[r2SCAN] amorphous InGaZnO4 of low density (4.75 g/cm³), O atom (bonded to 2 In and 1 Ga; 3.06 Å from the defect) at interstitial H (charge -1; as a hydroxyl; nearest metals Zn at 2.4 Å, In at 2.5 Å, Zn at 2.5 Å, Zn at 2.9 Å and Ga at 3.1 Å) (remark: not checked against measurements; a learned potential made the glass; metals trap two of the electrons, and in HSE06 such forms are almost never as stable as charge +1; without the cell's charged background, about 0.2 eV higher per unit of positive charge; with the core hole its sign may differ): initial-state ΔBE(O 1s) vs. the O mean in the defect-free film = -0.24 eV, initial-state ΔBE(O 1s) vs. the same atom without the defect = 0.31 eV